First-principles data

r²SCAN molecular dynamics run on (2×1)-O phase on Mo(110), with half a monolayer of O in threefold hollow sites, one impact of a neutral 50 eV Ar atom, incident at 30° from the normal, on a line that passes 0.18 Å from Mo at the top and 1.82 Å from O 1.1 Å above the top, slab at 0 K, depths below the host's highest atom, negative above it (remark: one trajectory, not a mean) finished: instantaneous projectile kinetic energy (t = 24.7 fs) = 5.48 eV, instantaneous projectile kinetic energy (t = 35.4 fs) = 10.25 eV, instantaneous projectile kinetic energy (t = 45.3 fs) = 11.56 eV, instantaneous projectile kinetic energy (t = 54 fs) = 11.77 eV, instantaneous projectile kinetic energy (t = 62.6 fs) = 11.80 eV, instantaneous projectile kinetic energy (t = 71.2 fs) = 11.78 eV
HSE06 ΔSCF on r²SCAN geometries run on amorphous In-Ga-O with In:Ga = 1:2, O atom (of a hydroxyl; neighbours Ga at 1.88 Å (which has 4 O), In at 2.21 Å (5 O); H at 0.975 Å; 0.97 Å from the defect) at interstitial H (charge -1; as a hydroxyl; nearest metals Ga at 2.4 Å, Ga at 2.5 Å, Ga at 2.8 Å, In at 2.9 Å and In at 3.2 Å) (remark: a learned potential made the glass; metals trap two of the electrons, and in HSE06 such forms are almost never as stable as charge +1; includes a lasting rearrangement of the glass; without the cell's charged background, about 0.2 eV higher per unit of positive charge) finished: O 1s core-level binding energy shift relative to the O average in the defect-free film = 1.18 eV
RPBE//r²SCAN+rVV10 run on F-terminated β-Ga2O3(010) (11.6 F/nm²), ligand transfer F* + SiHCl(CH3)2 → H* + SiFCl(CH3)2, which hands H to a top Ga atom (originally bonded to 3 F and 2 O), 1.37 nm² cell (remark: r2SCAN+rVV10 missed its lab check on barriers; a more strongly bound state lies off this path; the surface is metastable, as it has a lower form) finished: effective barrier including desorption, defined as the largest rise from any state to a later state = 0.52 eV
rev-vdW-DF2 run on SiCl2* → SiCl* + Cl* on O-precovered Co/Si-terminated CoSi(100) (10.2 O/nm²), 1.17 nm² cell (remark: this method missed its lab check on clean surfaces' barriers; the saddle has no imaginary mode on a rigid slab; the surface itself rearranges; counts from the reactant's rearranged layer; may include a further rebuilding of the surface; any barrier to entering the layer is left out) finished: TS energy vs. gas-phase reactant = -2.31 eV
HSE06 run on GaN, vacancy–Sn defect pair (V_N–Sn_Ga), in its lowest form at each charge (remark: not checked against measurements) finished: variation in defect formation energy with Fermi level at the top of the valence band, charge state +1, isotropic volume change of -1.5% = 87 meV, variation in defect formation energy with Fermi level at the top of the valence band, charge state +1, isotropic volume change of +1.5% = -96 meV, formation energy at +2% (001) biaxial strain relative to the unstrained crystal, charge state +1, Fermi level at the valence band maximum = -132 meV, strain-induced shift in formation energy for the lowest-energy defect orientation, uniaxial stress along [100], -1% strain, q = +1, E_F = E_VBM = 15 meV, strain-induced shift in formation energy for the lowest-energy defect orientation, uniaxial stress along [100], +1% strain, q = +1, E_F = E_VBM = -62 meV
LAK with a full core hole on r²SCAN geometries run on amorphous Ga-Zn-O with Ga:Zn = 1:5, O atom (neighbours Zn at 1.90 Å (which has 3 O), Zn at 1.93 Å (3 O), Zn at 1.95 Å (5 O), Zn at 2.04 Å (5 O)), defect-free, quenched sample 2, 1 eV broadening, energy scale calibrated to ZnO's measured peak (remark: not checked against measurements; a learned potential made the glass) finished: X-ray absorption cross-section σ at O K-edge peak 1 of 4 = 0.78 Mb, maximum cross-section σ_max of O K-edge absorption peak 2 of 4 = 0.98 Mb, σ_abs at the 3rd of 4 O K-edge peaks = 0.53 Mb, σ_abs at the 4th of 4 O K-edge maxima = 0.39 Mb
transition-state theory on rev-vdW-DF2 on r²SCAN+rVV10 geometries run on amorphous GeS2 network, one NH3 molecule (remark: not checked against measurements; a learned potential made the glass; uncertain by an order of magnitude or more; a real film may be far more permeable; in some cells one of the path's saddles is unconfirmed, so the barrier may be too low, or a lower path may be missing, or the barrier is only a lower bound for its path, or the top is approximate, as no saddle converged) finished: base-10 logarithm of the dilute-gas permeability P in mol/(m s Pa) at 200 °C, median across 5 cells = -15.2, base-10 logarithm of the dilute-gas permeability P in mol/(m s Pa) at 400 °C, median across 5 cells = -15.0
r2SCAN run on Si3Ge in the P-4m2 structure with 1.04% substitution of Si by Sb (3.8×10²⁰ cm⁻³), ordered alloy, periodic array of neutral dopants, site beside 2 Si and 2 Ge, at the undoped r2SCAN lattice, site symmetry mm2, no spin-orbit coupling (remark: the same calculation in HSE06 missed its lab check; another form is close in energy, and other methods may prefer it) finished: theoretical host band gap change from the same number of free electrons alone (jellium countercharge, no dopant atoms) = 0.000 eV
HSE06-D3(BJ)//r²SCAN+rVV10 run on β-Si3N4(0001) with 6.0 × 10¹⁴ NH2/cm² and 6.0 × 10¹⁴ NH/cm², etch step (*N)2(*NH)Si(CH3) + H2O(g) → (*N)2(*NH)Si(OH) + CH4(g) (H2O replacing CH3), 1.50 nm² cell finished: theoretical pre-reaction bandgap of the thin slab with surface states = 4.18 eV, energy of the highest occupied state of the initial slab, referenced to vacuum = -4.92 eV, E_LUMO − E_vac of the slab before reaction = -0.74 eV, theoretical E_g (thin slab with surface states, after the step, any gaseous product desorbed) = 4.39 eV, E_HOMO − E_vac of the slab (after the step, any gaseous product desorbed) = -5.08 eV, vacuum-referenced energy of the slab's lowest unoccupied state after reaction and desorption of any volatile product = -0.69 eV
ωB97X-D3(BJ) run on encounter complex in the gas-phase protolytic reaction of Sc(CH3O)Br2 with CH3OH yielding Sc(CH3O)2Br and HBr, singlet finished: H-Br internuclear distance for the bond formed in going from reactants to products = 2.97 Å, Mayer bond order (MBO) of the H–Br bond created during the reaction = 0.00
r²SCAN molecular dynamics run on non-crystalline SiO2 with OH, rearranged, then with 0.7 chlorine per nm² replacing OH, recoil ejection of Cl from the surface, kick along the outward normal to the Cl atom, which has 1 Cl-Si bond to the surface and lies 0.81 Å below the highest atom, 1.45 nm² cell at 0 K (remark: not checked against measurements; a learned potential made the glass) finished: estimated final outward KE of ejected Cl following a recoil of 6.207 eV = 0.01 eV, estimated final outward KE of ejected Cl following a recoil of 6.548 eV = 0.33 eV, estimated final outward KE of ejected Cl following a recoil of 7.335 eV = 1.23 eV
r²SCAN on HSE06 geometries run on c-BN, vanadium-on-B substitution, charge 0, spin 1, about Td symmetry, nucleus: N with 4 B at 1.54 to 1.57 Å, 3.98 Å from the atom with the most spin, mean of 12 alike (remark: in a test radical the isotropic part was over 25% off the all-electron value) finished: ¹⁴N Fermi contact hyperfine constant = 0.44 MHz, ¹⁴N dipolar HFCC A_dip (A∥ = A_iso + 2A_dip) = 0.10 MHz
LC-ωPBE run on a Ga dangling bond (backed by three N) near the interface of SiO2 on the polar faces of GaN, 0.7 Å into the GaN from interface 1, the Ga face, (0001), of GaN against SiO2, total charge 0, reaction: Ga• + HCl → Ga-Cl + H (remark: one path at one site in one model; the released atom ends up bonded, not free; an end point may not be fully relaxed; the climb out of an intermediate well exceeds this barrier; more than one step, with one saddle converged; not checked against measurements) finished: E_TS − E_FS = 0.53 eV
rev-vdW-DF2 run on bare Nb(110), ordered monolayer of the carboxylic acid C19H38O2 (R-COOH → RCOO* + ½ H2, R = octadecyl), 3.72 molecules per nm², 2 per cell (remark: a carboxylate has bent over, and binds through its carbon too) finished: n(gauche) for the tail bonds = 0 per cell, average number of bonds to the surface = 8 per molecule, average O(molecule)–Nb(surface) bond distance = 2.22 Å, average C(molecule)–Nb(surface) bond distance = 2.50 Å
HSE06 run on YAG (Y3Al5O12), Ir-on-Y substitution (Ir_Y) (remark: a charge may not be stable; the carriers may be the host's own) finished: highest stable charge state = 3 e
r²SCAN molecular dynamics run on Si(100)-(2×1), with one Br on each dimer atom, one impact of a neutral 15 eV Ar atom, incident along the normal, aimed at a point 0.1 Å from the middle of the widest gap between the top atoms, on a line that passes 1.90 Å from Si 1.2 Å below the top and 0.15 Å from Si 2.5 Å below the top, slab at 0 K, depths below the host's highest atom, negative above it (remark: one trajectory, not a mean) finished: projectile depth position (t = 163.8 fs) = 0.82 Å, projectile depth position (t = 370.8 fs) = -0.70 Å, projectile depth position (t = 577.5 fs) = -2.86 Å
r²SCAN on r²SCAN+rVV10 geometries run on fluorinated ZnO(10-10) surface of wurtzite, 11.9 F per nm², surface Zn atom (bonded to 2 O and 2 F, and to O of the adsorbate; 2.6 Å below the adsorbate-free surface's top heavy atom) beside reacted hexafluoroacetylacetone (enol) (split into C5HF6O2 (on Zn) and H (on O)), coverage 0.75 per nm² (remark: the surface is metastable, as it has a lower form; other products may be lower) finished: net Bader charge of the zinc atom in the ground state = 1.40 e, Bader charge on Zn in the core-hole state, including the charge of the hole = 2.01 e
PBEsol (partly with r²SCAN force constants) + T-matrix and Boltzmann transport run on zincblende AlP (space group #216), Zn interstitial (Zn_i), charge +2, no free-carrier scattering, 1e20 defects/cm³ (remark: the same calculation in r2SCAN missed its lab check on dopants that give free carriers; the defect's scattering is probably a little low) finished: lattice thermal conductivity (T = 300 K, boundary mean free path Λ_b = 20 nm) = 8.45 W/m-K, lattice thermal conductivity (T = 300 K, boundary mean free path Λ_b = 100 nm) = 15.2 W/m-K, lattice thermal conductivity (T = 300 K, boundary mean free path Λ_b = 1000 nm) = 24.8 W/m-K
HSE06 run on InAl7N8 (space group Cm), Se on N's site, an ordered alloy, on the 2a site with 4 Al neighbours at a mean 1.94 Å finished: d_NN(Se–Al) at q = +1 = 2.33 Å, Se off-site displacement, q = +1 = 0.12 Å
r²SCAN ΔSCF on r²SCAN+rVV10 geometries run on clean (10-10) surface of AlN, Si atom (in Cl3Si; bonded to 3 Cl, and to Al of the surface) of the adsorbed product of the step Si2Cl6 → SiCl3* + SiCl3* (SiCl3 = trichlorosilyl), coverage 1.08 per nm² (remark: its lab check passed, but had no case like this; the product may have lower forms) finished: Si 2p3/2 binding energy (referenced to the vacuum level of the adsorbate-free surface, calibrated to one measured line) = 107.21 eV
r²SCAN+rVV10//rev-vdW-DF2 run on Si2Cl6 adsorbate on Si-terminated Mo3Si(110) bearing 14.8 O atoms nm⁻², 1.35 nm² cell (remark: the same calculation in rev-vdW-DF2 missed its lab check on clean surfaces; the surface itself rearranges; the layer rearranges into a lower form than its reference; the layer has a lower arrangement that the search missed) finished: adsorption energy (negative values indicate binding) = -0.46 eV
r2SCAN run on MoN (space group #62), Sc diffusing by the vacancy mechanism, on Mo's site, paired with a vacancy of Mo, axes b < c < a (remark: not checked against measurements; the perfect host can distort, which makes this less sure; a structure wasn't relaxed in its final electronic state) finished: solute–vacancy binding energy (positive = attractive) = 0.53 eV
HSE06+D3(BJ)//r²SCAN+rVV10 run on cluster of 2 Zn atoms on the bare GaAs(110) surface, lowest form found, unreacted with the surface (remark: the same calculation in r2SCAN+rVV10 missed its lab check) finished: binding energy per atom relative to isolated adatoms (positive = bound) = -0.06 eV, energy to remove one atom from the cluster as an isolated adatom = -0.11 eV, per-atom atomization energy of the supported cluster, to free atoms and the bare surface = 0.93 eV
r²SCAN-D4/SMD//B3LYP-D4 with 12 explicit outer waters run on displacement of 2 H2O from [TiO(H2O)5]²⁺(aq) by C2H6O2(aq) to form [TiO(C2H6O2)(H2O)3]²⁺(aq), ligand, in any protonation state: ethylene glycol (remark: not checked against measurements, and ωB97M-V/SMD's mean absolute error on binding constants is 2.5 log units) finished: base-10 logarithm of the equilibrium constant at 25 °C = 2.2